MgZnSi2O6 (R3) / PBE+D3 / conduction-band effective mass: 0.36 m_0
(0001) Ti₃N₂ surface (No. 167), 4.8 Å thick layer / WC / electronic density of states near the Fermi level (within about 0.2 eV): 1.001 states/eV per atom
CuSn₃O₄ (No. 25), two-dimensional (2D) nanosheet, 1 ML / r2SCAN+rVV10 / energy of cleavage: 0.39 J/m^2
HfO2 (Pca21), (100) surface, 5.3 Å film / DFT-LDA / E_vac − E_CBM: 3.58 eV [experiment: HfO2 (phase not stated): electron affinity = 2.5 eV]